Computed values

| crystal | space group | case | theory | remark | result |
|---|---|---|---|---|---|
| ErPt2 | Fd-3m | Zr substituting for Er, 1 in 8 | PBEsol | not the ground state; doubtful | density of states within about 0.4 eV of the Fermi energy 1.956 states/eV per atom; total spin magnetic moment of the cell 17.81 μ_B |
| Ti2GaC (11-20) surface | R-3m | slab thickness = 4.6 Å | LDA | - | density of states within about 0.2 eV of the Fermi energy 0.789 states/eV per atom |
| MgSnO2 | Aem2 | neutral interstitial Cu atom (Cu(i)), 32-atom supercell, elemental reference states | LDA | doubtful: it includes the strain energy of another functional's geometry | energy of formation 1.92 eV |
| Zr2Ge | P-62m | - | PET-OMAD-S (machine-learned potential) | - | bulk elastic modulus 116 GPa |
| Cs3ClBr2 | P-3m1 | - | HSE06 | - | calculated largest spacing between adjacent energy levels near the Fermi level 5.571 eV; calculated energy gap between occupied and unoccupied states 5.571 eV |
| Mg6ZnO7 | I4/mmm | - | HSE06 | - | calculated largest spacing between adjacent energy levels near the Fermi level 4.754 eV; calculated energy gap between occupied and unoccupied states 4.754 eV |
| Be2Re (10-10) surface | P6_3/mmc | slab thickness = 7.5 Å | PBEsol+SOC | - | density of states within about 0.2 eV of the Fermi energy 0.511 states/eV per atom |
| HfNb2VN4 (11-20) surface | P3m1 | slab thickness = 5.9 Å | PBEsol | - | γ_surf 2.66 J m-2 |